r2SCAN+rVV10 gives Cs2InP (Amm2) a conduction-band effective mass of 1.00 m_e. DFT (r2SCAN) predicts that HfAg2KF8 (P-1) has a conduction-band effective mass of 30.00 m_e. DFT (r2SCAN) gives Co5Nb4Sb5 (I-4) a conduction-band effective mass of 2.00 m_e. DFT (r2SCAN) gives BaNbF6 (R-3m) a conduction-band effective mass of 7.60 m_e. r2SCAN+rVV10 gives CdRbP (P-6m2) a conduction-band effective mass of 0.09 m_e. r2SCAN+rVV10 predicts that PbUTaS6 (P-31c) has a conduction-band effective mass of 7.20 m_e. r2SCAN+rVV10 gives NpKH2Br8 (P-1) a conduction-band effective mass of 4.70 m_e. DFT (r2SCAN) predicts that YCuSnSe2S (Cmcm) has a conduction-band effective mass of 0.64 m_e. r2SCAN+rVV10 predicts that C17H16N2O (P1) has a conduction-band effective mass of 2.60 m_e. DFT (r2SCAN) predicts that RbBrF2 (R-3m) has a conduction-band effective mass of 1.20 m_e. r2SCAN+rVV10 predicts that Rb2PtO6H6 (P-3) has a conduction-band effective mass of 3.90 m_e. r2SCAN+rVV10 gives Pb5Te4S (R-3m) a conduction-band effective mass of 0.19 m_e.